DFT results

AM05 predicts that wurtzite ZnTe (under +2.4% shear between [11-20] and [0001]) has a strain energy of 0.873 meV/atom and a shear stress of 0.410 GPa.

MS-B86bl predicts that tetragonal ZrO₂ (space group P4₂/nmc, tetragonal) (ε = +2% along [001], all other strain components zero) has a strain energy of 2.850 meV/atom and an axial stress under uniaxial loading (tensile positive) of 4.412 GPa.

DFT-r2SCAN gives kesterite Cu₂ZnGeTe₄ ((110)-plane biaxial strain: -0.5%) a strain energy of 0.452 meV/atom and an average in-plane stress (tensile positive) of -0.536 GPa.

PET-OMat-S (machine-learned potential) gives Si2GeSn (space group Fmm2) (+1% uniaxial strain along [001]) a strain energy of 0.468 meV/atom and an axial stress under uniaxial loading (tensile positive) of 0.711 GPa.

DFT-r2SCAN predicts that Au3Ag2 (space group C2/m) (+2.4% biaxial strain in the (001) plane) (remark: doubtful) has a strain energy of 5.936 meV/atom.

PET-OMAD-S (machine-learned potential) gives tetragonal WGe₂ (space group I4/mmm, tetragonal) (+0.75% axial strain in the [100] direction) a strain energy of 0.777 meV/atom and an axial stress under uniaxial loading (tensile positive) of 2.164 GPa.

PET-MAD-S 1.6 (machine-learned potential) predicts that trigonal ordered Sc₀.₂₅Al₀.₇₅N (space group P3m1, trigonal) ((0001)-plane biaxial strain: -1%) has a strain energy of 2.589 meV/atom and an average in-plane stress (tensile positive) of -3.728 GPa.

MACE-MPA-0 (machine-learned potential) gives HfSn2 (space group Cmcm) (-2.25% biaxial strain in the (001) plane) a strain energy of 8.746 meV/atom and an average in-plane stress (tensile positive) of -2.743 GPa.